DFT results

1. Cu2ZnGeSe3Te [Cm]: optB86b-vdW calculated bandgap energy 0.00 eV
2. Nb5VIn2 [I4/mmm]: HSE06 softest optical mode frequency at q = 0 (negative if unstable) 86.45 cm^-1
3. Sr3Bi2O4Te2 [R-3m]: mTASK hole conductivity effective mass (directional harmonic mean) 0.275 m₀
4. HfZr4 [Immm], +2% biaxial strain in the (010) plane, other dimensions held: HSE06 softest optical mode frequency at q = 0 (negative if unstable) 52.72 cm^-1
5. Mn9CoPt2 [P-3m1]: AM05 (remark: not the ground state; doubtful: it includes the strain energy of another functional's geometry) E_mix (ref. Mn3Co and Mn3Pt, both Pm-3m) 5.603 meV/atom
6. Mg2SnSiO6 [R3]: r²SCAN density 4.871 g cm⁻³, ⟨d_NN⟩ 1.878 angstrom, lattice parameter a 5.029 angstrom, c lattice constant 13.60 angstrom, average distance from Si to its 6 nearest neighbors 1.820 angstrom, average distance from Sn to its 6 nearest neighbors 2.066 angstrom
7. ScAgHfS4 [Imma]: HSEsol calculated smallest direct gap 1.474 eV
8. CsInCl3 [R-3]: r²SCAN average high-frequency dielectric constant 3.536, long-wavelength index of refraction (isotropic average) 1.880
9. CaRhCoP2 [I-4m2]: GGA-PBEsol electronic density of states near the Fermi level (within about 0.2 eV) 0.625 states/eV per atom, spin polarization around the Fermi energy 13.17 %, maximum atom-resolved spin moment 0.451 Bohr magnetons
10. Ga4B3P7 [R3m]: LDA (remark: doubtful: it includes the strain energy of another functional's geometry) formation energy per atom -0.18 eV atom⁻¹
11. CsKBrI [R3m], +2% uniaxial strain along [0001], other dimensions held: r²SCAN softest optical mode frequency at q = 0 (negative if unstable) 50.86 cm^-1, average high-frequency dielectric constant 2.569, long-wavelength index of refraction (isotropic average) 1.603, linear birefringence (e-ray index minus o-ray index) 0.008
12. Ta2MoSi [Ama2]: PET-MAD-S 1.6 (machine-learned potential) (remark: without LO-TO splitting) highest phonon wavenumber at q = 0 (without LO–TO splitting) 304 cm^-1